First-principles data

When the (100) face of monoclinic NaNbO$_2$F$_2$ (P2$_1$/c) (F termination above Na, from the bulk band edges) is calculated with r2SCAN, the electron affinity (EA) is 3.5 eV.
We ran r2SCAN on the (102) face of tetragonal Lu$_2$MoO$_6$ (I-42m) (O (out of LuO$_2$) termination above LuO (out of LuO$_2$) and MoO$_2$, from the bulk band edges) and found that its electron affinity (EA) is 3.4 eV.
We ran r2SCAN on the (111) face of monoclinic LuBiO$_3$ (C2/c) (a half-occupied layer of O termination above Bi, from the bulk band edges) and found that its electron affinity (EA) is 2.3 eV.
When the (100) face of orthorhombic CaZnO$_2$ (Pnma) (O termination above CaZn, from the bulk band edges) is calculated with r2SCAN, the electron affinity (EA) is 4.4 eV.
We ran HSE06 on the (100) face of monoclinic Cs$_4$PbO$_3$ (P2$_1$) (Cs termination above Cs and O, from the bulk band edges) and found that its electron affinity (EA) is -0.7 eV.
When the (10-14) face of geikielite (magnesium titanate) (R-3) (O termination above 2 O, from the bulk band edges) is calculated with HSE06, the electron affinity (EA) is 3.1 eV.
When the (001) face of monoclinic Sr$_2$NdBiO$_6$ (P2$_1$/c) (2 O termination above NdBi, from the bulk band edges) is calculated with HSE06 (remark: 4f levels left out), the electron affinity (EA) is 2.8 eV.
When the (110) face of orthorhombic RbCuO$_2$ (Cmcm) (Rb termination above 2 O, from the bulk band edges) is calculated with r2SCAN, the electron affinity (EA) is 2.3 eV.
When the (101) face of triclinic C$_{14}$H$_8$N$_2$O$_6$U (P-1) (a half-occupied layer of O$_2$H$_2$ termination above 2 H, from the bulk band edges) is calculated with HSE06, the electron affinity (EA) is 3.7 eV.
We ran HSE06 on the (100) face of monoclinic ordered Sr$_{0.5}$Ca$_{0.5}$O$_2$ (C2) (a half-occupied layer of O termination above O, from the bulk band edges) and found that its electron affinity (EA) is 1.6 eV.
When the (10-10) face of hexagonal La$_3$WO$_6$(BO$_3$) (P6$_3$) (2 O termination above O, from the bulk band edges) is calculated with r2SCAN, the electron affinity (EA) is 3.4 eV.
When the (001) surface of Bi2Te3 (C2/m) (ending in 2 Te over Bi, from the bulk band edges) is calculated with HSE06, the electron affinity (EA) is 4.8 eV. In experiments on Bi2Te3 (R-3m), the electron affinity is 5.2 eV.